Within r2SCAN+U, monoclinic Li$_{4}$Ni$_{3}$MnFe$_{2}$W$_{2}$O$_{16}$ (space group Cm, #8) is found to have an E$_{form}$ of -1.9 eV atom⁻¹.
Within HSE06 hybrid DFT, cubic Ca$_{3}$Cu$_{12}$CdSn$_{16}$O$_{48}$ (space group Fm$\bar{3}$, #202) is found to have an E$_{form}$ of -1.5 eV atom⁻¹.
Within r2SCAN meta-GGA, hexagonal LuRh$_{3}$B$_{2}$ (space group P6/mmm, #191) is found to have an E$_{form}$ of -0.8 eV atom⁻¹.
Within HSE06+D3, rhombohedral GeSb$_{2}$Te$_{4}$ (GST124) (space group R3m, #160) is found to have an E$_{form}$ of -0.1 eV atom⁻¹. As measured, GeSb2Te4 (phase not stated) has a formation enthalpy of -92 kJ/mol.